* H/Si(001)-(2×1) with rebonded SB-type steps, reaction H* + H* → H2(g) (recombinative desorption) at the two atoms of the upper terrace's last dimer (Si-H and Si-H), 4.73 nm² cell: transition-state theory on rev-vdW-DF2//r2SCAN+rVV10 (remark: r2SCAN+rVV10 missed its lab check on barriers; a bare dimer is flat rather than buckled in some state) log10 of the rate constant of crossing the barrier in s⁻¹ (400 °C) -4.2, log10 of the rate constant of crossing the barrier in s⁻¹ (600 °C) -0.1, log10 of the rate constant of crossing the barrier in s⁻¹ (800 °C) 2.4, log10 of the rate constant of crossing the barrier in s⁻¹ (1000 °C) 4.2
* hydrogen-passivated silicon (001) surface with 2×1 periodicity, reaction H* + H* → H2(g) (recombinative desorption) at facing atoms of two dimer rows (Ge-H and Ge-H), 2.36 nm² cell: transition-state theory on HSE06-D3(BJ)//r2SCAN+rVV10 with a ωB97M-V cluster correction (remark: r2SCAN+rVV10 missed its lab check on barriers; the path was followed in a higher electronic state) log10 of the rate constant of crossing the barrier in s⁻¹ (400 °C) -5.8, log10 of the rate constant of crossing the barrier in s⁻¹ (600 °C) -1.4, log10 of the rate constant of crossing the barrier in s⁻¹ (800 °C) 1.4, log10 of the rate constant of crossing the barrier in s⁻¹ (1000 °C) 3.3
* α-cristobalite SiO2(101) with 4.9 single silanols per nm², reaction O-H* + SiH2(NEt2)2 → O-SiH(NEt2)2* + H2 (first ligand exchange), 1.63 nm² cell: transition-state theory on HSE06-D3(BJ)//r2SCAN+rVV10 with a ωB97M-V cluster correction (remark: r2SCAN+rVV10 missed its lab check on barriers) log10 of the rate constant of crossing the barrier in s⁻¹ (from the adsorbed state, 100 °C) -7.5, log10 of the rate constant of crossing the barrier in s⁻¹ (from the adsorbed state, 200 °C) -3.4, log10 of the rate constant of crossing the barrier in s⁻¹ (from the adsorbed state, 300 °C) -0.7, log10 of the rate constant of crossing the barrier in s⁻¹ (from the adsorbed state, 400 °C) 1.2